Task: estimate the r²SCAN+SOC result for CsMgTlCl6(11-20) surface (P312) (9.9 Å film) (remark: doubtful: it includes the strain energy of another functional's geometry).
Answer: surface energy σ 0.19 J m-2

Q: What does r2SCAN give for Ba2NiZn(11-20) surface (R3m) (8.7 Å film)?
A: The surface energy σ is 0.48 J m-2.

Task: estimate the PBEsol result for As-site Si (Si_{As}) in NaAg2AsO4 (I-42m) (1 in 4) (remark: doubtful: the moment doesn't fit the electron count, so bands are partly filled on this k-mesh).
Answer: calculated largest gap near EF 0.369 eV and calculated ε(lowest unoccupied) − ε(highest occupied) 0.000 eV

Q: What does HSE06 give for a nanosheet of MoTe2 (molybdenum ditelluride) (P-6m2) (4 layers)?
A: The calculated E_gap is 1.47 eV.
Experiment gives MoTe2 (phase not stated) an optical gap of 1.1 eV (monolayer, A-exciton energy).

Task: estimate the r²SCAN+D3(BJ) result for a nanosheet of AuGaTe2 (Ibam) (2 layers).
Answer: electron effective mass m* 0.17 m_0

Q: What does optB88-vdW give for Pd6AgGa2 (Fmmm)?
A: The DOS near EF (about ±0.4 eV) is 0.372 states/eV per atom.

Task: estimate the r2SCAN result for SrScSb(100) surface (P4/nmm) (4.5 Å film).
Answer: electron affinity χ 2.79 eV

Task: estimate the PBEsol result for Nb substituting for Hf in HfIrAl5 (P4/mmm) (1 in 4).
Answer: substitution energy 0.68 eV

Task: estimate the PBEsol result for Mg4FeRh5(101) surface (P4/mmm) (9.0 Å film).
Answer: magnetic moment per atom 0.42 μB per atom

Task: estimate the PBEsol result for LaY2In6(10-10) surface (P6/mmm) (22.1 Å film).
Answer: electron work function 4.09 eV

Task: estimate the MACE-MPA-0 (machine-learned potential) result for vanadium-site Nb (Nb_{V}) (next to 4 Mo, 4 Pd and 6 V) in V3Mo2Pd (P4/mmm) (1 in 12).
Answer: substitution energy 0.09 eV

Q: What does PBEsol give for Zn5S3Se2 (Immm)?
A: The volume per atom is 16.8 Å³/atom.

Q: What does MVS give for the (111) surface of L12 CrPt3 (Pm-3m) (8.9 Å film)?
A: The spin polarisation in the vicinity of the Fermi level is 42.76 % and the highest spin moment of any atom is 3.700 Bohr magnetons.

Task: estimate the MS-B86bl result for SrFeB (P4/nmm).
Answer: DOS near EF (about ±0.4 eV) 0.546 states/eV per atom, spin polarisation in the vicinity of the Fermi level -31.61 % and highest spin moment of any atom 0.930 Bohr magnetons

Task: estimate the HSEsol result for A15 V3Ir (Pm-3n).
Answer: DOS near EF (about ±0.4 eV) 0.417 states/eV per atom

Task: estimate the r²SCAN+rVV10 result for Cu substituting for Hf (13-fold site) in Hf3Te2 (I4/mmm) (1 in 15).
Answer: substitution energy 1.68 eV